When C14H18ClNO3 (space group P-1) is calculated with r2SCAN+rVV10, the energy above hull is 195 meV/atom, the cohesive energy is 4.70 eV/atom and the density is 1.37 g/cm³.

When the mercury tin selenide HgSnSe (space group Cmme) is calculated with r2SCAN+rVV10, the calculated band gap is 0.00 eV.

We ran r²SCAN on the calcium platinum aluminum silicide Ca₂Pt₄Al₃Si (space group P-4m2) and found that its states at the Fermi level per eV per atom of its element (Ca 3d) is 0.47, its states at the Fermi level per eV per atom of its element (Pt 5d) is 0.22, its states at the Fermi level per eV per atom of its element (Al 3p) is 0.46 and its states at the Fermi level per eV per atom of its element (Si 3p) is 0.54.

We ran r²SCAN on Ta5GaGe2 (space group I4/mcm) and found that its resistivity times mean free path along worst axis is 41.8 ×10⁻¹⁶ Ω m².

We ran r²SCAN on the yttrium titanium rhodium germanide Y₂TiRh₄Ge₃ (space group P-4m2) and found that its electrons per atom (filled shells, Ge 4s) is 1.3, its band centre from the Fermi level (filled shells, Ge 4s) is -9.51 eV, its electrons per atom (filled shells, Ge 4p) is 2.9 and its band centre from the Fermi level (filled shells, Ge 4p) is -3.64 eV.

When Sr2PtSb2 (space group C2/m) is calculated with r2SCAN+rVV10, the states at the Fermi level is 0.52 per eV per atom.

We ran r2SCAN with spin–orbit coupling on the rubidium magnesium tin sulfide Rb₂MgSnS₄ (space group I-4) and found that its r2SCAN gap with the coupling is 3.04 eV.

We ran r²SCAN on LaNO₂Ti (space group P2₁) and found that its mean electron mass is 0.99 m_e.